Simulation summary

1. CH<sub>3</sub>CH<sub>2</sub>I(ads) → CH<sub>2</sub>CH<sub>2</sub>I(ads) + H(ads) on acetylacetonate-covered Ir(111) (3.1 ligands/nm²), 1.61 nm² cell, acac: acetylacetonate: rev-vdW-DF2 (remark: this method missed its lab check on clean surfaces' barriers; the layer rearranges into a higher form than its reference, and a lower one may exist; an adsorbed state may be short-lived; the layer rearranges into a lower form than its reference; the layer has a lower arrangement that the search missed; the barrier may be too high, as the path starts above the reactants' lowest state; the search may have missed a lower arrangement of the layer) reverse activation barrier from the separately adsorbed products 1.42 eV
2. reaction NiCl2* → NiCl* + Cl* on Ni-terminated δ-Ni2Si(100) (axes b < a < c) precovered with 5.7 Cl per nm², slab cell with a surface area of 1.05 nm²: rev-vdW-DF2 (remark: this method missed its lab check on clean surfaces' barriers; an adsorbed state may be short-lived; the saddle has no imaginary mode on a rigid slab) reverse activation barrier from the separately adsorbed products 0.82 eV
3. reaction HCOOH* → HCO* + OH* on Ru(0001) precovered with 1.9 (MeCp) per nm², slab cell with a surface area of 1.59 nm²: rev-vdW-DF2 (remark: this method missed its lab check on clean surfaces' barriers; an adsorbed state may be short-lived) reverse activation barrier from the separately adsorbed products 0.94 eV
4. surface reaction HCOOH_ads → CHOH_ads + O_ads on Mo(321) with 9.0 × 10¹⁴ cm⁻² of preadsorbed CO, slab cell with a surface area of 1.11 nm²: r2SCAN+rVV10//rev-vdW-DF2 (remark: the same calculation in rev-vdW-DF2 missed its lab check on clean surfaces' barriers; the layer rearranges into a higher form than its reference, and a lower one may exist; the layer has a lower arrangement that the search missed; the barrier may be too high, as the path starts above the reactants' lowest state; the search may have missed a lower arrangement of the layer) reverse activation barrier from the separately adsorbed products 1.54 eV
5. Si<sub>2</sub>H<sub>6</sub>* dissociation to SiH<sub>3</sub>SiH<sub>2</sub>* + H* on Cl/Rh(211) with 5.6 Cl atoms/nm², slab cell with a surface area of 1.07 nm²: RPBE//rev-vdW-DF2 (remark: a bond is so stretched that an adsorbate may be little more than its pieces; an adsorbed state may be short-lived; the saddle has no imaginary mode on a rigid slab; the saddle is mainly another motion than the bond's breaking) reverse activation barrier from the separately adsorbed products 1.24 eV
6. reaction SiH<sub>4</sub>* → SiH<sub>3</sub>* + H* on Ru/Si-terminated CsCl-type RuSi(110) with 6.2 CO per nm² preadsorbed, slab cell with a surface area of 0.97 nm²: r2SCAN+rVV10//rev-vdW-DF2 (remark: the same calculation in rev-vdW-DF2 missed its lab check on clean surfaces' barriers) reverse activation barrier from the separately adsorbed products 1.06 eV, energy of the transition state relative to the gas-phase reactant -0.48 eV, energy of the transition state less that on the clean surface, both relative to the gas 0.86 eV
7. the reaction SiH3CH3* → SiH2CH3* + H* on Co/Si-terminated CoSi(100) precovered with 3.2 Me-amd per nm², 1.56 nm² cell, Me-amd: N,N'-dimethylacetamidinate: r2SCAN+rVV10//rev-vdW-DF2 (remark: the same calculation in rev-vdW-DF2 missed its lab check on clean surfaces' barriers; the layer rearranges into a lower form than its reference; the layer has a lower arrangement that the search missed; the slab's lower magnetic state isn't used) reverse activation barrier from the separately adsorbed products 0.81 eV